First-principles data

tetragonal GeLa2Lu2OSi (#123) (2/2 superlattice) was studied in SevenNet-l3i5 (machine-learned potential), where its ΔHf equals -1.5 eV per atom.
Within SevenNet-0+D3(BJ) (machine-learned potential), SrAgBiS3 (P21/m) is found to have a bulk modulus of 48 GPa.
Within SevenNet-0 (machine-learned potential), K2Ga2O2TeS (Pmm2) (3 + 3 superlattice) is found to have a ΔHf of -1.2 eV per atom.
Hf4MnFeIr2 (P4/mmm) (1 + 1 superlattice) was studied in LAK, where its magnetic moment equals 0.1 μB per atom.
Within hybrid DFT (HSE06), a free-standing 2D crystal of Mn2SSe2 (parallel-stacked bilayer, Se on top of Se) is found to have a computed energy band gap of 0.0 eV.
monoclinic ordered Cs0.5Na0.5ZnAs0.5P0.5 (#6) (2/2 superlattice) was studied in PET-OMat-S (machine-learned potential), where its average volume per atom equals 26 Å3/atom.
Within HSE06+D3, a free-standing 2D crystal of FI2La (double layer, interlayer rotation 180°, I at the F top site) is found to have a computed energy band gap of 3.8 eV.
Within DFT (PBEsol), tetragonal BiSbTa2Zr4 (#123) (1/1 superlattice) is found to have a D(E) averaged from about 0.4 eV below to about 0.4 eV above EF of 0.678 states/eV per atom.
Within TASK, monoclinic Ba2CI2NP (#8) is found to have a computed energy band gap of 3.8 eV.
tetragonal AgMoNbRu4Ti (#123) (1/1 superlattice) was studied in PET-MAD-S 1.6 (machine-learned potential), where its ΔHf equals -0.2 eV per atom.
orthorhombic BiHfSb (#28) (2/2 superlattice) was studied in DFT (r2SCAN), where its Voigt–Reuss–Hill shear modulus equals 34.94 GPa, its polycrystalline Young's modulus (Hill) equals 92.19 GPa, its Poisson's ratio (Voigt–Reuss–Hill average) equals 0.320, its isotropic aggregate VP equals 3.464 km s⁻¹, its aggregate shear-wave velocity VS equals 1.784 km s⁻¹ and its ΘD (elastic) equals 201.6 K.
tetragonal AlC2MgY6 (#123) (1/1 superlattice) was studied in DFT (r2SCAN), where its average volume per atom equals 24 Å3/atom.